DFT results

At the DFT-HSE06 level, a substitutional iridium impurity at the hafnium site in monoclinic HfO2 (space group P21/c, #14) (charge +2, spin 3/2, about C1 symmetry, nucleus: Hf with 7 O at 2.03 to 2.23 Å, 3.21 Å from the atom with the most spin) (remark: hardly checked against measurements for such a metal; the ground state is unsure; the isotropic part lacks core polarization) shows a ¹⁷⁷Hf A-tensor eigenvalue of smallest magnitude of 5.15 MHz, an intermediate-magnitude principal value of the ¹⁷⁷Hf hyperfine tensor of 5.49 MHz and a ¹⁷⁷Hf A-tensor eigenvalue of largest magnitude of 7.95 MHz.